Calculated properties

With vdW-DF3-opt1, we obtain for the (11-20) CsTlZn2Sb2 surface [P-3m1] (4.5 Å slab) an ionization potential of 3.93 eV. Calculations on Al4BN4P [Cm] with TM yield an average DOS within approximately ±0.4 eV of the Fermi level of 0.089 states/eV per atom. With hybrid DFT (HSE06), we obtain for the (110) Ba2SrGa surface [P4/mmm] (5.8 Å slab) (remark: doubtful: it includes the strain energy of another functional's geometry) a surface energy σ of 0.37 J/m2. With DFT (r2SCAN), we obtain for V_Au× in LaHfAu2Ga2 [Amm2] (supercell of 24 atoms) a mean radial displacement of the defect's first coordination shell (positive outward) of -0.137 Å and a largest displacement of a host atom of 0.141 Å. With optB88-vdW, we obtain for N_S (site 2 of 2) in Pt3S2Se2Te2 [P3m1] (1-in-8 replacement) an average DOS within approximately ±0.4 eV of the Fermi level of 0.289 states/eV per atom. Calculations on the (100) InAl4P5 surface [I-4] (4.4 Å slab) with DFT (r2SCAN) yield an E_vac − E_CBM of 4.77 eV. Calculations on the (100) YRh2Sn surface [I4/mmm] (11.1 Å slab) with r2SCAN+SOC yield an average DOS within approximately ±0.2 eV of the Fermi level of 0.388 states/eV per atom. With DFT (PBEsol), we obtain for the (100) surface of Sr2GeAsSb [P-1] (13.5 Å film) a surface energy σ of 0.50 J/m2. Calculations on YLu2Sc3Pd6 [Immm] with DFT (PBEsol) yield a compression modulus of 115 GPa. With LAK, we obtain for BaSrCa4P2Sb2 [I4mm] an electron effective mass of 0.50 m_e. With DFT (r2SCAN), we obtain for the (10-10) ZnPbF6 surface [R-3] (7.6 Å slab) a surface energy σ of 0.70 J/m2. Calculations on the (001) Nb2B3 surface [Cmcm] (7.8 Å slab) with HSE12s yield a computed energy gap of 0.00 eV. With DFT (PBEsol), we obtain for HfTiC2 [Pmmn] an average DOS within approximately ±0.2 eV of the Fermi level of 0.149 states/eV per atom. With hybrid DFT (HSE06), we obtain for the (100) Pt2AgZn2 surface [P4/mbm] (3.7 Å slab) a computed energy gap of 0.00 eV. With DFT (PBEsol), we obtain for Al5NAs3Sb [Cm] an E_form of -0.39 eV per atom. Calculations on C_i× in Ti3Nb2Al2C3 [R-3m] (supercell of 40 atoms) with DFT (r2SCAN) yield a largest displacement of a host atom of 0.191 Å. Calculations on Si substituting for B in Ga3Al2BAs6 [C2] (16.7% Si) with DFT (r2SCAN) yield a unit cell dimension a of 5.561 Å, a b-axis lattice constant of 16.65 Å, a c-axis lattice parameter of 5.549 Å, a mean distance between the dopant and its 4 nearest neighbours of 2.384 Å and a relative change in mean atomic volume of 1.489 %. With hybrid DFT (HSE06), we obtain for Ga_Co (site 1 of 2) in Ta2Ru3Co3 [Pmm2] (1-in-12 replacement) an average DOS within approximately ±0.4 eV of the Fermi level of 0.603 states/eV per atom. With rev-vdW-DF2, we obtain for marrite (AgPbAsS3) a computed energy gap of 1.29 eV. With DFT (r2SCAN), we obtain for a neutral Hf-on-Zr antisite (site 3 of 3) in Hf3Zr3CN5 [Pmm2] (24-atom cell) an average DOS within approximately ±0.4 eV of the Fermi level of 0.263 states/eV per atom. Calculations on CoNiCu3 [I4mm] with PET-OMat-S (machine-learned potential) yield an elastic modulus C44 of 93.41 GPa, an isotropic Poisson ratio (VRH) of 0.322, a polycrystalline longitudinal sound velocity of 5.258 km/s, a transverse wave speed c_T in a polycrystalline solid of 2.697 km/s and a Debye characteristic temperature from elastic data of 399.7 K. Calculations on a 2D slab of Ti2Sn3S6Se4 [C2/m] (1-layer-thick film) with TM yield an average DOS within approximately ±0.2 eV of the Fermi level of 0.177 states/eV per atom. With DFT (r2SCAN), we obtain for V_Si× in PtGaSi [F-43m] (supercell of 48 atoms) a mean radial displacement of the defect's first coordination shell (positive outward) of 0.188 Å and a largest displacement of a host atom of 0.188 Å. With rev-vdW-DF2, we obtain for a neutral Pd interstitial in CaLaPd5As2 [P4/mmm] (36-atom cell) an average DOS within approximately ±0.4 eV of the Fermi level of 0.383 states/eV per atom. With hybrid DFT (HSE06), we obtain for the (010) Mg3Se2Te surface [Cc] (6.5 Å slab) an E_vac − E_CBM of 3.03 eV. With PET-OMat-S (machine-learned potential), we obtain for Ti5Rh4Pt [P4/mmm] a volume of 15.1 Å³/atom. With WC, we obtain for Hg substituting for Al in Sr3Al2Ge4 [C2/m] (1 in 6) (remark: doubtful: it includes the strain energy of another functional's geometry) a ΔE_sub of -0.21 eV. Calculations on Fe4CoGa [Cm] with DFT (PBEsol) yield a volume of 11.3 Å³/atom. Calculations on BeCdSi2P4 [I-4] with hybrid DFT (HSE06) yield a computed energy gap of 2.06 eV. Calculations on Cr4AlGeC2 [P-6m2] with SevenNet-l3i5 (machine-learned potential) yield an E_form of -0.22 eV per atom. Calculations on the (110) Ge2SbTe4 surface [C2/m] (3.9 Å slab) with DFT (LDA) (remark: doubtful: it includes the strain energy of another functional's geometry) yield a surface energy σ of 0.41 J/m2. With DFT (PBEsol), we obtain for the (010) TiIr2 surface [Cmmm] (17.7 Å slab) an average DOS within approximately ±0.2 eV of the Fermi level of 0.732 states/eV per atom.